compound & space group & system & theory & remark & result \\
\hline
4H-cadmium(II) iodide & - & S_I (site 1 of 2), site fraction 1/16 & MACE-MPA-0+D3(BJ) (machine-learned potential) & - & substitutional energy 1.29 eV \\
(100) ordered Ga₀.₂Al₀.₈P surface & Imm2 & 7.7 Å thick layer & DFT-LDA & doubtful: it includes the strain energy of another functional's geometry & surface formation energy 1.09 J m-2 \\
Cd₄HgS₆Zn & Pm & - & rev-vdW-DF2 & - & hole effective mass mh* harmonically averaged over directions 0.226 mₑ \\
PtSeTe & P3m1 & - & DFT (PBE) & - & near-Fermi-level density of states (DOS, window half-width ≈ 0.2 eV) 0.320 states/eV per atom \\